DFT results

amorphous SiO2 surface bearing 4.1 OH groups per nm², reaction O-H* + Ir(MeCp)(chd) → O-Ir(MeCp)(chd·H)* (Ir(MeCp)(chd) = (1,3-cyclohexadiene)(methylcyclopentadienyl)iridium), 1.45 nm² supercell; HSE06-D3(BJ)//r2SCAN+rVV10 (remark: r2SCAN+rVV10 missed its lab check on barriers; one patch of a glass that a learned potential made; the saddle may be that of another motion; the slab has a lower form); activation barrier (from the adsorbed state) 1.04 eV; transition-state energy (relative to the separated reactants) -0.15 eV
pristine TiN(100), reaction CHO2* + H2 → HCOOH + H* at a full inhibitor layer of HCOOH (bound by HCOOH → CHO2* + ½ H2; 5.6 per nm²), 1.78 nm² supercell; optB88-vdW//r2SCAN+rVV10 (remark: r2SCAN+rVV10 missed its lab check on layers' densities and losses; a higher saddle may lie on the way); activation barrier (from the adsorbed state) 2.05 eV; transition-state energy (relative to the separated reactants) 1.94 eV
Si(100)-(2×1), with one H on each dimer atom, carrying the product of Mo(cht)(CO)3 → Mo(cht)(CO)2* + CO, reaction Mo(cht)(CO)2* + H2 → MoH(CO)2(cht·H)* (and then MoC9H10O2 leaves to the gas), 1.18 nm² supercell; rev-vdW-DF2//r2SCAN+rVV10 (remark: not checked against measurements); activation barrier (from the adsorbed state) 1.14 eV; transition-state energy (relative to the separated reactants) 1.08 eV; reaction energy (from the separated reactants to the adsorbed products) 0.50 eV; reaction energy (from the separated reactants to the separated products) 1.01 eV; desorption energy of the gaseous product 0.50 eV
amorphous HfO2 surface bearing 6.7 OH groups per nm², reaction Mo(PhEt)2 → Mo(PhEt)* + PhEt (Mo(PhEt)2 = bis(ethylbenzene)molybdenum), 1.19 nm² supercell; optB88-vdW//r2SCAN+rVV10 (remark: r2SCAN+rVV10 missed its lab check on barriers; a lower path may exist; an approximate top, which may be no true saddle; crowded by its periodic images; its electronic state is in doubt; one patch of a glass that a learned potential made; the saddle covers only part of the step); activation barrier (from the adsorbed state) 2.08 eV; transition-state energy (relative to the separated reactants) 0.56 eV